1. gaseous c-C5H10, name: cyclopentane: binary-encounter-Bethe (BEB) theory on G0W0 levels//ωB97X-D3(BJ) (remark: not checked against measurements) total ionization cross section at an incident electron energy of 100 eV 13.8 Å², total ionization cross section at an incident electron energy of 200 eV 10.8 Å², total ionization cross section at an incident electron energy of 500 eV 6.27 Å², total ionization cross section at an incident electron energy of 1000 eV 3.79 Å²
2. Ta₃N₅ with an amorphous structure, reaction Ta-N + HBr → Ta-Br + H-N of one molecule with one Ta-N bond, one scissile bond of 1.9 Å selected for a low-lying transition state, with 6 N around the target Ta and 2 Ta around the leaving N, whose other bond is at 145° to it: PBE0-D3(BJ) on r2SCAN+rVV10 geometries (remark: a learned potential made the glass) calculated band gap Eg at Γ of the pristine host (no molecule present) 3.08 eV
3. monoclinic zirconia in P2₁/c, Zr-site Ni, net spin moment: 1 μB for charge -1, 2 μB for charge -2: r2SCAN + one-dimensional multiphonon theory with HSE06 coupling (remark: the host also self-traps holes; from an extrapolated curve; near or past the s-wave limit, so it only shows fast capture; depends on where the coupling is taken; such values missed their lab check badly, and real capture can be far faster) direct multiphonon hole capture cross-section at 300 K, charge state -2 3.5e-14 cm²
4. beta-Ga₂O₃ (010) (clean surface), Ga atom (in C2H6Ga; bonded to 2 C, and to 2 O of the surface) of reacted GaMe3 (split into C2H6Ga (on O) and CH3 (on Ga)), coverage = 0.73/nm2: r2SCAN on r2SCAN+rVV10 geometries (remark: the surface is metastable, as it has a lower form; other products may be lower) Q_Bader of Ga (ground state) 1.49 e, q_Bader(Ga) with the core hole (hole charge included) 1.82 e, gain in QTAIM electron population of the adsorbate due to the core hole (exaggerates the charge transfer) 0.25
5. amorphous Si3N4 with 4.3 NH2 and 4.3 NH per nm², reaction N-H* + InMe3 → N-InMe2* + CH4 (first ligand exchange), 1.16 nm² cell: HSE06-D3(BJ)//r2SCAN+rVV10 (remark: not checked against measurements; one patch of a glass that a learned potential made) adsorption energy E_ads of the reactant (negative = exothermic) -1.40 eV, E(separated products) − E(separated reactants) at the best site found -1.83 eV
6. Sc in place of one Ti atom 3.1 Å below the Si/Ti-terminated TiSi(210) surface, axes b < c < a: RPBE on rescaled rev-vdW-DF2 geometries (remark: the same calculation in rev-vdW-DF2 missed its lab check on pure metals) E_sub (Sc replacing Ti, solid Sc and Ti as references) 0.19 eV, energy of the impurity at this site relative to the same kind of site 5.1 Å deep (negative means more stable here) -0.06 eV
7. wurtzite GaN with Fe on 4.17% of the cation sites, stress-free, one quasi-random Ga46Fe2N48 cell: GGA-PBEsol (remark: not checked against measurements) open-circuit LA velocity along c, vL^D 7.91 km s⁻¹
8. MgO in Fm-3m, Rh on Mg's site, in its lowest form at each charge: DD-r2SCAN (remark: the supercell may bias an open shell's anisotropy; not checked against measurements) elastic dipole P at charge -1, Fermi level at the valence band maximum, with Pij = P δij (positive for expansion of the host) 10.4 eV
9. amorphous InGaZnO_x (In/Ga/Zn molar ratio 2/3/1), Ga atom (bonded to 4 O at 1.80 to 1.90 Å), sample 6, generated by quenching, no defect introduced: LAK on r2SCAN geometries (remark: such values missed their lab check; a learned potential made the glass) ⁷¹Ga quadrupole coupling constant (C_Q) 27.6 MHz
10. amorphous InGaZnO4 of low density (5.53 g/cm³), Zn atom (neighbours O at 1.94 and 2.02 Å; H at 1.58 Å; nearest metal Ga at 2.72 Å; 1.58 Å from the defect) at an O vacancy with one H 2.3 Å away (charge 0; as H on metal; the missing O was bonded to 1 Ga and 2 Zn; the metals nearest to the vacant site are Ga at 1.6 Å, Zn at 2.0 Å, Zn at 2.7 Å, Ga at 3.0 Å and Ga at 3.7 Å): LAK on r2SCAN geometries (remark: a learned potential made the glass; the structure isn't a minimum in HSE06; it may ionize in a larger cell; this form is never the stable one in HSE06) s-projected atomic spin population (PAW sphere) -0.006 electrons, spin-up minus spin-down p occupancy of the atom's PAW sphere 0.039 electrons, on-site d spin population (PAW sphere) 0.026 electrons
11. amorphous InGaZnO_x (In/Ga/Zn molar ratio 10/1/1), In atom (bonded to 5 O; 2.70 Å from the defect) at an O vacancy (charge +2; the missing O was bonded to 4 In; nearest metals In at 2.1 Å, In at 2.2 Å, In at 2.5 Å, In at 2.7 Å and In at 3.0 Å): HSE06 on r2SCAN geometries (remark: such values missed their lab check, which had only other elements; a learned potential made the glass; includes a lasting rearrangement of the glass) C_Q(¹¹⁵In) 165 MHz
12. protonolysis reaction ScCl₃ + CH₃C(O)OH → Sc(CH₃C(O)O)Cl₂ + HCl in the gas phase: ωB97M-V//ωB97X-D3(BJ) Eckart-barrier tunneling enhancement factor at the highest saddle point at 100 °C 1, Eckart-barrier tunneling enhancement factor at the highest saddle point at 200 °C 1, Eckart-barrier tunneling enhancement factor at the highest saddle point at 300 °C 1, Eckart-barrier tunneling enhancement factor at the highest saddle point at 400 °C 1
13. a Si vacancy with added 3 H near the interface of nitrided SiO2 on 4H-SiC(11-20), 2.2 Å into the 4H-SiC from interface 1: r²SCAN (remark: one site in one model; the same calculation in HSE06 missed its lab check) defect level (0/-1) above EV of 4H-SiC 1.24 eV
14. scandium and phosphorus co-doped HfO₂, antipolar orthorhombic phase (Pbca), at 3.12% and 3.12% of cation sites, respectively, fully relaxed Hf₃₀ScPO₆₄ supercell, one special quasi-random structure: DFT-LDA (remark: not checked against measurements) smallest of the three pseudocubic lattice parameters 4.944 Å, median of the three pseudocubic lattice parameters 5.015 Å, max(apc, bpc, cpc) 5.183 Å
15. cubic indium oxide, O-site As, overall spin moment 0 μB when the defect charge is +5, 1 μB when it is +4, metastable arrangement when it is +5: HSE (remark: it has rearranged away from the named sites; one charge is never the lowest (negative U); an unsure charge correction; one vibration describes it poorly; the host also self-traps holes; from an extrapolated curve; such barriers missed their lab check, and real ones can be far lower) Marcus barrier for valence-band hole capture by the +4 charge state 0.00 eV
16. InAlP₂ in the P-4m2 structure with 3.12% substitution of Al by Zn (3.4×10²⁰ cm⁻³), long-range-ordered alloy, regularly spaced neutral dopants, constrained to the pristine r2SCAN cell, no SO coupling: TASK on r2SCAN geometries (remark: not checked against measurements) valence band maximum relative to the Fermi level in the undoped crystal with the same hole density and a uniform neutralising background 0.155 eV